a-InGaZnO4 cooled at a rate of 270 × 10¹² K/s, O atom (neighbours Zn at 1.97 Å (which has 4 O), In at 2.07 Å (5 O), Zn at 2.07 Å (4 O), In at 2.20 Å (5 O)), defect-free, melt-quenched sample 5, broadened by 1 eV, energy scale aligned to the experimental peak of ZnO
functional: r²SCAN with half a core hole
remark: not checked against measurements; a learned potential made the glass
absolute height of the 1st of 3 peaks in the oxygen K-edge absorption spectrum: 0.95 Mb
maximum cross-section σ_max of O K-edge absorption peak 2 of 3: 1.47 Mb
maximum cross-section of the 3rd of 3 peaks in the O K-edge absorption spectrum: 0.47 Mb